With DFT-PBEsol, we obtain for orthorhombic CdZnSSe (Pmm2, #25) (biaxially strained by +0.75% in the (100) plane (tetragonal {100})) a cell parameter a of 3.969 angstrom, a lattice parameter b of 4.085 angstrom and a lattice constant c of 5.830 angstrom.
With DFT-PBEsol, we obtain for cubic Pb4Se3S (Pm-3m, #221) (remark: doubtful: the cell and its end members may not have kept one structure) a ΔE_mix vs. Fm-3m PbS and Fm-3m PbSe of 9.529 meV per atom.
With DFT-PBEsol, we obtain for a (11-20)-oriented trigonal PbSiGe2 surface (P3m1, #156) (6.3 Å thick) a work function of 4.9 eV.
Calculations on tetragonal NbW4 (I4/mmm, #139) with PET-OMAD-S (machine-learned potential) (remark: without LO-TO splitting) yield a highest phonon wavenumber at q = 0 (without LO–TO splitting) of 231 cm⁻¹.
Calculations on a (10-10)-oriented hexagonal AlInO3 surface (P63/mmc, #194) (11.3 Å thick) with DFT-PBE yield an ionisation energy of 5.5 eV.
Calculations on a 2D form of monoclinic WMoTe4 (C2/m, #12) (1 ML) with PBE+D3(BJ) yield a harmonic average of the effective mass of holes over crystal directions of 0.555 mₑ.
With WC, we obtain for the neutral O self-interstitial in monoclinic NaOH (P21/m, #11) (24-atom supercell) a net spin magnetic moment per cell of 2 μB and a highest spin magnetic moment among all atomic sites of 1.019 μB.
With revPBE, we obtain for zircon-type HfSiO4 a theoretical smallest direct gap of 5.709 eV.